Calculated properties

hafnium zirconate (HfZrO4) (space group Pc, #7), F_O-F_O pair, polar orthorhombic phase, Hf and Zr in alternate (001) planes, charge -1, spin 1/2, on the O site with 1 Hf and 2 Zr at a mean 2.11 Å and the O site with 1 Hf and 2 Zr at a mean 2.11 Å, about C1 symmetry, nucleus: Hf with 7 O at 2.04 to 2.26 Å, 5.79 Å from the atom with the most spin | r2SCAN on HSE06 geometries (remark: this charge is never the stable one) | N↑ − N↓ in the atom's Voronoi cell: 0.007 electrons
amorphous ternary oxide containing gallium and zinc in a mole ratio of 1 to 1, Zn atom (bonded to 4 O; 3.90 Å from the defect) at an O vacancy (charge +2; the missing O was bonded to 2 Ga and 1 Zn; nearest metals Ga at 2.0 Å, Ga at 2.1 Å, Zn at 2.1 Å, Ga at 2.2 Å and Ga at 3.2 Å) | HSE06 on r2SCAN geometries (remark: such values missed their lab check; a learned potential made the glass; includes a lasting rearrangement of the glass) | C_Q (e²qQ/h) of ⁶⁷Zn: 15.4 MHz